Simulation summary

Compound	Space group	Case	Method	Remark	Result
Pd7PbP2	I4/mmm	(001) plane strained biaxially by -1.2%	PBEsol	doubtful	density of states within about 0.2 eV of the Fermi level 0.414 states/eV per atom
C4H10N4O2	P-1	external pressure of 2 GPa	HSE06+D3	doubtful: the cell may not be fully relaxed	computed smallest direct gap 6.435 eV; hole mass (harmonic mean over directions) 6.708 m_e